| formula | symmetry | case | method | remark | result |
|---|---|---|---|---|---|
| reactant complex of the gas-phase ligand exchange Ru(EtCp)(dmpd) + AlCl3 → Ru(dmpd)Cl + Al(EtCp)Cl2 | - | singlet; dmpd: 2,4-dimethylpentadienyl | ωB97X-D3(BJ) | - | distance between the Al and C atoms that become bonded in the reaction 2.85 Å; Mayer bond order for the aluminum–carbon bond established in the course of the reaction 0.05 |
| wurtzite AlN | P63mc | Ge on Al's site next to Hf on Al's site, charge +1, spin 1/2, about C1 symmetry, nucleus: Ge with 4 N at 1.91 to 1.94 Å, part of the defect and with the most spin | HSE06 | this charge is never the stable one | ⁷³Ge quadrupolar coupling constant 19.8 MHz; quadrupole asymmetry parameter 0.41; site spin magnetisation (Voronoi-cell integration) 0.229 electrons; s-projected spin magnetization within the atom's PAW sphere 0.033 electrons; integrated p spin density inside the atomic PAW sphere 0.052 electrons; d-orbital spin population in the atom's PAW sphere 0.025 electrons |
| surface reaction Ta(NH)I3(a) → TaNI3(a) + H(a) on the N termination of ε-TaN(10-11) | - | - | optB88-vdW//rev-vdW-DF2 | the same calculation in rev-vdW-DF2 missed its lab check; a pose with a barely broken bond is lower; further bonds break past the saddle | activation barrier relative to the adsorbed reactant 1.17 eV |
| palladium monosilicide | No. 62 | unsupported 0.84-nm-thick nanosheet with (100) faces, made, 12-atomic-layer slab, both surfaces Si-terminated, unrelaxed spacing of 0.97 Å to the subsurface Pd layer, T = 300 K, transport along [001] | r2SCAN | not checked against measurements | ballistic conductance per unit width G/W 2.36 G₀/nm; ballistic conductance per unit cross-sectional area 0.218 ×10¹⁵ S/m²; ballistic conductance per unit area relative to bulk 0.478; fraction of bulk conductivity at the same constant scattering time 0.253 |
| GaAs (space group F-43m) doped with 6.9×10²⁰ cm⁻³ Ca occupying 3.12% of the Ga sublattice | - | without spin-orbit coupling, periodic arrangement of neutral dopant atoms, undoped bulk r2SCAN cell dimensions | LAK on r2SCAN geometries | not checked against measurements | VBM position above E_F 0.156 eV; conduction band edge energy measured from the Fermi level 1.534 eV |
| amorphous gallium-zinc oxide (5:1 Ga:Zn) | - | O atom (bonded to 3 Ga; 3.90 Å from the defect) at an O vacancy holding two H (charge +2; as one H on metal and a hydroxyl; the missing O was bonded to 2 Ga and 1 Zn; nearest metals Ga at 1.8 Å, Ga at 2.1 Å, Zn at 2.5 Å, Ga at 2.9 Å and Ga at 3.1 Å) | LAK on r2SCAN geometries | such values missed their lab check; a learned potential made the glass | ¹⁷O quadrupolar coupling constant C_Q 5.44 MHz |
| amorphous phase of In-Ga-Zn-O with 3:1:1 cation stoichiometry | - | Zn atom (bonded to 4 O and 1 H; to 4 O without the defect; 1.99 Å from the defect) at an O vacancy with one H 2.2 Å away (charge -1; as H on metal; the missing O was bonded to 4 In; the metals nearest to the vacant site are In at 1.8 Å, In at 2.0 Å, In at 2.4 Å, In at 2.6 Å and In at 3.7 Å) | r2SCAN | not checked against measurements; a learned potential made the glass; it may ionize in a larger cell; metals trap two of the electrons, and in HSE06 such forms are almost never as stable as charge +1; without the cell's charged background, about 0.2 eV higher per unit of positive charge; with the core hole its sign may differ | initial-state Zn 1s core-level shift (CLS) from the mean Zn binding energy in the defect-free film 0.01 eV; initial-state zinc 1s core-electron binding energy minus that of the same atom without the defect -0.06 eV |
| hydrolytic cleavage of the tin–oxygen bond of the SnO2 model compound Sn(OH)2F-OSn(OH)3 by H3O⁺ in aqueous acid | - | with 3 extra water molecules treated explicitly, 1 mol L⁻¹ etchant, via hydrolysis | r2SCAN-D4/SMD//B3LYP-D4 | this method missed its lab check; the change with temperature is unreliable; the metal has fewer neighbors than in many solids, so may react far more easily than its film; the metal may hold too few waters; ωB97M-V's barriers on metals are below measured ones; forms with a further bridge, which can be much lower, were left out | log10 of the pseudo-first-order Eyring rate constant per bond in s⁻¹ at 80 °C and 1 mol/L etchant 5.3; log10 of the pseudo-first-order Eyring rate constant per bond in s⁻¹ at 160 °C and 1 mol/L etchant 6.6 |
| diamond(111) with one C–H bond at each surface C atom | - | band of the antisymmetric Hf-N stretch of N bonded to two C and Hf (mixed with the torsion of CH3 bonded to N; skeletal bend at N bonded to two C and Hf; 2 modes per cell) at the reacting site after the step C-H* + Hf(NMe2)4 → C-Hf(NMe2)3* + HNMe2, lateral cell size 0.9 nm² | rev-vdW-DF2 | the product may have lower forms | average bond length for the stretching mode 2.047 Å |
| Ru | P63/mmc | cleavage through a sheet of Y on Ru sites in the (0001) plane, 3.95 Y per nm² or 1 per 4 primitive cells of the plane, neutral cell, cut between atomic planes 2.13 Å apart | RPBE on rescaled r2SCAN geometries | not checked against measurements | change in work of separation per Y solute atom vs. the undoped crystal, without surface relaxation -1.25 eV; maximum traction under rigid separation (estimated at the r2SCAN peak-traction opening) 28.3 GPa; relative change in maximum cleavage stress with respect to the pristine crystal, estimated at the separation where the r²SCAN traction peaks -18.8 % |
| pristine Ir(111) | - | ordered monolayer of the carboxylic acid C12H25NO2 (R-COOH → RCOO* + ½ H2, R = 11-aminoundecyl), molecular coverage 3.93 nm⁻², 1 per periodic cell | optB88-vdW on rev-vdW-DF2 geometries | not checked against measurements; a thicker slab probably binds a little more strongly | reaction energy per molecule relative to the uncoated surface and gas-phase molecules (negative = favorable) -2.14 eV |
| the aqueous cleavage of the P-O bond of PO(OH)2-OPO(OH)2 (a cluster model of phosphosilicate glass) by HF with H3O⁺ | - | 3 further explicit waters, etchant at 1 mol/L, its parts already together, associative path | PBE0-D3(BJ)/SMD//B3LYP-D4 | this method missed its lab check | Gibbs energy change from the separated reactants to the first intermediate (adduct) at 25 °C 34.3 kJ mol⁻¹ |